{"formula": "rutile TiO₂ codoped with 2 La_Ti and 1 W_Ti per 16 f.u.", "case": "lowest arrangement found, stress-free, space group P1, the ideal rutile cell's axes a ≤ b, single domain at 0 K and fixed strain", "xc": "PBEsol", "remark": "the same calculation in r2SCAN+rVV10 missed its lab check; the rutile cell is partly reconstructed; the rutile cell can't hold a distortion that may lower it; the cell is polar, so this may be a frozen ferroelectric's response; undoped rutile TiO2 comes out much too soft", "lowest principal static permittivity": 29.5, "middle principal static permittivity": 62.3, "highest principal static permittivity": 74.2}
{"formula": "hydroxylated α-Al2O3(0001), with 15.3 bridging OH per nm²", "case": "O atom (in a molecule with no bond to the surface; bonded to C and Si; accepting 2 H bonds from O) of intact adsorbed SiMe3(OMe), coverage 0.73 per nm²", "xc": "r²SCAN on r²SCAN+rVV10 geometries", "Bader charge of O (ground state) [e]": -1.39, "Bader charge of O (with the core hole, counting its charge) [e]": -0.79, "adsorbate's gain of Bader electrons with the core hole (which overstates the charge transfer)": 0.07}
{"formula": "Ti diffusion along the Σ3(112)[11̄0] symmetric tilt GB in fcc Rh", "xc": "RPBE", "remark": "the same calculation in r2SCAN missed its lab check", "energy of the substitutional Ti above the most stable state of Ti there [eV]": 0.00, "energy of the pair of substitutional Ti and a vacancy on Rh sites above the most stable state of Ti there [eV]": 1.34, "energy of the Ti interstitial or interstitialcy above the most stable state of Ti there [eV]": 2.20}
{"formula": "non-crystalline Ga-Zn oxide of metal composition Ga:Zn = 5:1", "case": "O atom (bonded to 2 Ga and 1 Zn at 1.81 to 1.90 Å), defect-free, quenched sample 6", "xc": "r²SCAN with semicore states", "remark": "such values missed their lab check; a learned potential made the glass", "quadrupole coupling C_Q of ¹⁷O [MHz]": 6.00}
{"formula": "monoclinic HfO₂", "sg": "P2₁/c", "case": "indium substituting for hafnium neighboring silicon substituting for hafnium, charge -1", "xc": "r²SCAN", "Bader charge of O (mean over 2 atoms 1.3 Å from the defect's centre) [e]": -1.47, "Bader charge of O (one atom 2.4 Å from the defect's centre) [e]": -1.50, "Bader charge of O (one atom 2.5 Å from the defect's centre) [e]": -1.34, "Bader charge of O (one atom 2.6 Å from the defect's centre) [e]": -1.28, "Bader charge of O (one atom 2.9 Å from the defect's centre) [e]": -1.35, "Bader charge of O (one atom 3.0 Å from the defect's centre) [e]": -1.51}
{"formula": "non-crystalline In-Ga oxide of metal composition In:Ga = 1:5", "case": "O atom (neighbours Ga at 1.86 Å (which has 4 O), Ga at 1.92 Å (5 O), In at 2.05 Å (5 O)), defect-free, quenched sample 1, 1 eV broadening, energy scale calibrated to ZnO's measured peak", "xc": "r²SCAN with a full core hole", "remark": "such values missed their lab check; a learned potential made the glass", "onset of the O K-edge absorption (where the cross-section reaches 0.25 Mb) [eV]": 532.03, "centroid of the O K-edge absorption (over 528 to 548 eV) [eV]": 538.95, "peak energy of the O K-edge absorption (1st of 5 peaks) [eV]": 533.6, "peak energy of the O K-edge absorption (2nd of 5 peaks) [eV]": 536.1, "peak energy of the O K-edge absorption (3rd of 5 peaks) [eV]": 537.6, "peak energy of the O K-edge absorption (4th of 5 peaks) [eV]": 540.1}
{"formula": "interstitial H near the interface of amorphous HfO2 on monolayer WS2", "case": "4.3 Å into the amorphous HfO2 from interface 1, bonded to 1 Hf + 1 O at charge +1, bonded to 2 Hf at charge -1", "xc": "HSE06+D3(BJ)", "remark": "one site in one model; its depth differs with its charge; this method missed its lab check", "effective correlation energy U (charge 0) [eV]": -4.02}
{"formula": "cubic PtAl₂", "sg": "Fm3̄m", "case": "P at a vacancy trap on the Pt sublattice, P next to 8 Al", "xc": "r²SCAN+rVV10 on rescaled r²SCAN geometries", "remark": "not checked against measurements; the lowest interstitial has a host atom off its site, which may take a high barrier to reach; in the undisturbed crystal it would dissolve less, bind to vacancies much more strongly and perhaps move faster", "binding energy of interstitial P to the vacancy (positive if they attract, without zero-point energy) [eV]": 2.66, "binding energy of interstitial P to the vacancy (positive if they attract, with zero-point energy from r2SCAN) [eV]": 2.66}
{"formula": "amorphous In-Ga-Zn oxide (In:Ga:Zn = 4:1:1)", "case": "Zn atom (bonded to 4 O; 3.97 Å from the defect) at interstitial H (charge -1; as H on metal; nearest metals Zn at 1.8 Å, In at 1.8 Å, Zn at 3.2 Å, Ga at 3.4 Å and Ga at 3.7 Å)", "xc": "LAK on r²SCAN geometries", "remark": "such values missed their lab check; a learned potential made the glass; usually not the lowest form at this charge; includes a lasting rearrangement of the glass", "quadrupole coupling C_Q of ⁶⁷Zn [MHz]": 17.2}
{"formula": "amorphous oxide with a metal composition of In:Ga:Zn = 5:1:3", "case": "O atom (bonded to 1 In, 1 Ga and 1 Zn; 2.64 Å from the defect) at an O vacancy (charge 0; the missing O was bonded to 1 In, 1 Ga and 1 Zn; nearest metals Ga at 1.4 Å, Zn at 1.6 Å, In at 2.1 Å, Zn at 3.3 Å and Zn at 3.4 Å)", "xc": "LAK on r²SCAN geometries", "remark": "such values missed their lab check; a learned potential made the glass", "quadrupole coupling C_Q of ¹⁷O [MHz]": 3.74}
{"formula": "the gas-phase protolysis SiCl4 + HBr → SiBrCl3 + HCl", "xc": "ωB97M-V//ωB97X-D3(BJ)", "reaction enthalpy at 298 K [kJ/mol]": 7.7, "Gibbs energy of reaction at 100 °C and 1 bar [kJ/mol]": 3.6, "Gibbs energy of reaction at 200 °C and 1 bar [kJ/mol]": 2.6, "Gibbs energy of reaction at 300 °C and 1 bar [kJ/mol]": 1.6, "Gibbs energy of reaction at 400 °C and 1 bar [kJ/mol]": 0.6}
{"formula": "gaseous Se(OH)2", "case": "name: dihydroxoselenium", "xc": "G0W0@ωB97X-D3(BJ)//ωB97X-D3(BJ)", "binding energy of occupied level 1 (counted from the highest, with levels of like energy grouped) [eV]": 9.2, "binding energy of occupied level 2 (counted from the highest, with levels of like energy grouped) [eV]": 12.1, "binding energy of occupied level 3 (counted from the highest, with levels of like energy grouped) [eV]": 12.2, "binding energy of occupied level 4 (counted from the highest, with levels of like energy grouped) [eV]": 14.3, "binding energy of occupied level 5 (counted from the highest, with levels of like energy grouped) [eV]": 14.7, "binding energy of occupied level 6 (counted from the highest, with levels of like energy grouped) [eV]": 16.2}
{"formula": "MgO", "sg": "Fm-3m", "case": "F on O's site next to a vacancy of Mg, charge +1, spin 1, about Cs symmetry, nucleus: O with 5 Mg at 2.12 to 2.23 Å, with the most spin", "xc": "r²SCAN on HSE06 geometries", "remark": "HSE06, which gave the structure, may spread the hole too far", "quadrupole coupling eQVzz/h of ¹⁷O [MHz]": -10.9, "net spin on the atom (in its Voronoi cell) [electrons]": 0.611}
{"formula": "GaN", "case": "tin substituting for gallium neighboring zinc substituting for gallium, charge 0, atom: N with 2 Ga at 1.93 Å, 1 Sn at 2.02 Å and 1 Zn at 2.04 Å, 2.0 Å from the defect", "xc": "HSE06 ΔSCF on r²SCAN geometries", "remark": "such values missed their lab check", "core-level N 1s binding-energy shift (relative to the perfect crystal) [eV]": -0.06}
{"formula": "β-Si₃N₄(101̄0) with 4.5 NH₂ and 4.5 NH per nm², after Br-for-NH₂ exchange at 0.8 per nm²", "case": "1.32 nm² cell", "xc": "r²SCAN+rVV10", "shift of the vacuum level from the unmodified surface (against the potential deep in the slab) [eV]": 0.40}
{"formula": "alpha-quartz GeO2", "sg": "P3121", "case": "Si on Ge's site next to Y on Ge's site, charge 0, spin 1/2, about C1 symmetry, nucleus: Ge with 4 O at 1.70 to 1.77 Å, 4.04 Å from the atom with the most spin", "xc": "PBEsol on HSE06 geometries", "remark": "a lower, rearranged state exists", "quadrupole coupling eQVzz/h of ⁷³Ge [MHz]": 27.9, "net spin on the atom (in its Voronoi cell) [electrons]": 0.000}
{"formula": "reaction Ru(cymene)(chd)* → Ru(cymene)* + chd* on Ru(0001) precovered with 5.7 NH per nm²", "case": "1.59 nm² cell, chd: 1,3-cyclohexadiene, cymene: p-cymene", "xc": "harmonic transition-state theory on RPBE//rev-vdW-DF2", "remark": "the barrier may be too high, as the path starts above the reactants' lowest state; may be too fast, as any rise to the separated fragments isn't counted", "log10 of the reaction probability per collision from the gas (300 °C, if the layer doesn't block it)": -38.5}
{"formula": "CdTe", "case": "germanium substituting for tellurium", "xc": "DD-RSH-CAM", "remark": "spin-orbit coupling matters here, and is left out", "transition level above valence band (+2/0) [eV]": 0.62, "transition level below conduction band (+2/0) [eV]": 1.34, "transition level above valence band (0/-1) [eV]": 0.96, "transition level below conduction band (0/-1) [eV]": 1.00, "transition level above valence band (-1/-2) [eV]": 1.52, "transition level below conduction band (-1/-2) [eV]": 0.44}
{"formula": "sphalerite-type AlN with Ga and Gd occupying 16.7% and 16.7% of the cation sublattice, respectively", "case": "stress-free, one quasi-random Al32Ga8Gd8N48 cell", "xc": "HSE06 on r²SCAN+rVV10 geometries", "remark": "not checked against measurements; sensitive to the k-mesh or electronic state", "energy relative to the wurtzite phase [meV per formula unit]": 48.5}
{"formula": "cubic Pt", "sg": "Fm3̄m", "case": "type-B ledge (close-packed, with a triangular microfacet as its riser) on the (111)-oriented surface, unreconstructed, one layer high, from the vicinal (221) surface with terraces 8.0 Å wide", "xc": "r²SCAN+rVV10 on rescaled PBEsol geometries", "remark": "such dipoles came out smaller than the few measured ones", "step dipole moment per period (positive if it lowers the work function) [D]": 0.178}
{"formula": "deprotonation of aqueous [Bi(C₆H₅N₃)(H₂O)₇]³⁺ to give [Bi(C₆H₅N₃)(OH)(H₂O)₆]²⁺ and H⁺", "case": "ligand, in any protonation state: benzotriazole", "xc": "r²SCAN-D4/SMD//B3LYP-D4 with 12 explicit outer waters", "remark": "the same calculation in ωB97M-V/SMD missed its lab check; the method's mean absolute error on like measurements is 2.6 log units", "pKa at 25 °C": -0.7}
{"formula": "Ge", "case": "silicon at a substitutional site neighboring a hydrogen interstitial, at the measured lattice, charge 0, spin 1/2, about C3v symmetry, nucleus: Ge with 4 Ge at 2.43 to 2.45 Å, 6.65 Å from the atom with the most spin, mean of 3 alike", "xc": "r²SCAN on HSE06 geometries", "remark": "this charge is never the stable one; probably depends on the cell's size", "net spin on the atom (in its Voronoi cell) [electrons]": 0.010}
{"formula": "cubic AlAs", "sg": "F4̄3m", "case": "copper on the aluminum sublattice at the Al-core 90° Shockley partial dislocation, Burgers vector 1/6⟨112⟩, line along ⟨110⟩, glide plane (111), core structure: glide set, with the double-period reconstruction, one defect per 16.1 Å of line", "xc": "r²SCAN", "remark": "this method missed its lab check in Si; includes the potential of a charged line, which depends on the cell", "binding energy to the dislocation (positive if they attract, Fermi level 0.78 eV above the valence band) [eV]": 1.92, "binding energy to the dislocation (positive if they attract, Fermi level 1.29 eV above the valence band) [eV]": 0.78}
{"formula": "NH₂* on Ir(211) at an EtCp precoverage of 1.6 nm⁻²", "case": "1.82 nm² cell", "xc": "optB88-vdW//rev-vdW-DF2", "remark": "the same calculation in rev-vdW-DF2 missed its lab check on clean surfaces", "formation energy (against NH3(g) and H2(g)) [eV]": -1.10}
{"formula": "MgZnO₂, Pmc2₁ phase, with 6.25% of Mg replaced by Ga (1.3 × 10^21 cm^-3)", "case": "ordered alloy, periodic array of neutral dopants, at the undoped r2SCAN lattice, no spin-orbit coupling", "xc": "TASK on r²SCAN geometries", "remark": "not checked against measurements", "shift of the valence band edge on doping (aligned at the host's cores) [eV]": -0.038, "spectral weight kept by the valence band edge [%]": 97, "share of the valence band edge on Ga [%]": 0.2, "shift of the conduction band edge on doping (aligned at the host's cores) [eV]": -0.256, "spectral weight kept by the conduction band edge [%]": 96, "share of the conduction band edge on Ga [%]": 4.7}
{"formula": "monolayer of MoS₂ to which 11.5 O per nm² have been added", "case": "recoil ejection of SO2 from the surface, kick along the outward normal to the group SO2 as a whole, which has 2 S-O bonds to the surface and whose S lies 3.55 Å below the highest atom, 1.40 nm² cell at 0 K, one trajectory after a recoil of 2.747 eV, the departing fragment being the kicked atoms with any ligands that hung on them, less any that have broken away", "xc": "r²SCAN molecular dynamics", "remark": "may be off, as the trajectory didn't conserve energy well", "rise of the departing fragment (at 20.04 fs) [Å]": 0.52, "rise of the departing fragment (at 50.04 fs) [Å]": 1.01, "rise of the departing fragment (at 98.04 fs) [Å]": 1.50, "rise of the departing fragment (at 161.04 fs) [Å]": 2.02, "rise of the departing fragment (at 227.04 fs) [Å]": 2.50, "rise of the departing fragment (at 302.03 fs) [Å]": 3.02}
{"formula": "the reaction AlCl* → Al* + Cl* on Al-terminated D023-ZrAl3(110)", "xc": "optB88-vdW//rev-vdW-DF2", "remark": "this method puts whole depositions too far uphill", "reaction energy (each species adsorbed separately) [eV]": -0.33}
{"formula": "a-SiO₂ (4.1 OH/nm²)", "case": "etch step (*O)3SiF + CF4(g) → (*O)2SiF2 + *OCF3 (CF4 breaking the Si-O back bond), at the Si that starts bonded to F at 1.58, O at 1.60, O at 1.61 and O at 1.63 Å, whose 1.63 Å bond breaks, 1.45 nm² cell", "xc": "r²SCAN+rVV10", "remark": "one patch of a glass that a learned potential made; one site of one small amorphous model; the reference surface relaxed to a lower form; the surface is metastable, as it has a lower form", "change in the cell's outward dipole (with the products adsorbed, from the surface before the step) [e Å]": -0.12}
{"formula": "bare (110) surface of rutile TiO₂", "case": "ligand transfer O* + Htfac → O-H* + tfac* (tfac = trifluoroacetylacetonate), which hands tfac to a top Ti atom (originally bonded to 5 O), 1.15 nm² cell", "xc": "rev-vdW-DF2//r²SCAN+rVV10", "remark": "not checked against measurements; sensitive to the slab's thickness", "adsorption energy before reaction (negative if bound) [eV]": -1.17, "reaction energy (from the separated reactants to the product) [eV]": -1.76}
{"formula": "AlN", "case": "scandium substituting for aluminum neighboring a vacancy on the nitrogen sublattice, charge +2, spin 1/2, about Cs symmetry, nucleus: Sc with 3 N at 2.01 to 2.06 Å, part of the defect and with the most spin", "xc": "HSE06", "remark": "not checked against measurements", "quadrupole coupling eQVzz/h of ⁴⁵Sc [MHz]": -29.1, "field-gradient asymmetry η": 0.27}
{"formula": "the aqueous cleavage of the Si-N bond of Si(OH)3-NHSi(OH)3 (a cluster model of silicon nitride) by HF2⁻ with NH4⁺", "case": "3 further explicit waters, etchant at 1 mol/L, its parts already together, associative path", "xc": "r²SCAN-D4/SMD//B3LYP-D4", "remark": "this method missed its lab check; ωB97M-V's Si-N barriers are far below those from measured etch rates", "Gibbs energy barrier at 25 °C (largest rise from the reactants or any minimum reached first) [kJ/mol]": 41.2, "log10 of the Eyring rate per bond in s⁻¹ (25 °C, 1 mol/L of preassociated etchant)": 5.6}
{"formula": "gas-phase abstraction Ru(MeCp)2 + H → Ru(cyclo[C(CH2)CHCHCHCH])(MeCp) + H2", "xc": "transition-state theory with Eckart tunneling on ωB97M-V//ωB97X-D3(BJ)", "remark": "not checked against measurements", "log10 of the rate constant in cm³ molecule⁻¹ s⁻¹ (100 °C, high-pressure limit)": -14.6, "log10 of the rate constant in cm³ molecule⁻¹ s⁻¹ (200 °C, high-pressure limit)": -13.7, "log10 of the rate constant in cm³ molecule⁻¹ s⁻¹ (300 °C, high-pressure limit)": -13.0, "log10 of the rate constant in cm³ molecule⁻¹ s⁻¹ (400 °C, high-pressure limit)": -12.5}